DFT results

| Formula | Space group | System | Functional | Remark | Result |
|---|---|---|---|---|---|
| Zn3Cd3S4Se2 | P3m1, no. 156 | - | TASK | - | conduction-band effective mass 0.20 m_e |
| LaZrPd2Ge2 | P-3m1 | on the lattice of LaZrNi2Ge2 | optPBE-vdW | - | D(E) averaged from about 0.2 eV below to about 0.2 eV above EF 0.505 states/eV per atom |
| Mo3Ti | Fm-3m, no. 225 | - | WC | - | calculated E_gap 0.00 eV |
| Mg3Ca | Pm-3m | - | DFT (r2SCAN) | without LO-TO splitting | highest optical phonon frequency at Γ 230 1/cm |
| Pt9FeMn2 | P-3m1, no. 164 | - | DFT-PBEsol | - | C13 165.8 GPa; C33 427.1 GPa; C44 91.77 GPa; maximum spin magnetic moment on a single atom 3.766 Bohr magnetons; Poisson's ratio νH in the Hill approximation 0.318; longitudinal wave velocity of the polycrystalline aggregate 4.646 km/s |
| In2GaAsSb2 | P-4m2 | - | PET-MAD-S 1.6 (machine-learned potential) | without LO-TO splitting | highest optical phonon frequency at Γ 221 1/cm |
| Cu2Ba4AsP | P2/m, no. 10 | - | DFT (r2SCAN) | - | lowest q = 0 optical phonon frequency ν_opt (minus sign if imaginary) 30.99 1/cm; direction-averaged lattice contribution to the thermal conductivity at 300 K 1.275 W/m-K; average lattice thermal conductivity of the isotopically pure crystal at 300 K 1.280 W/m-K |
| SnAgCuBaS3Se | P1, no. 1 | - | hybrid DFT (HSE06) | - | highest Γ-point phonon frequency of the simulation cell 361.7 1/cm |